1. atomic Si adsorbed on Al/Cu-terminated η2-CuAl(001) (axes b < c < a): rev-vdW-DF2 nearest surface Al distance from adsorbate Si 2.51 Å, nearest surface Cu distance from adsorbate Si 2.54 Å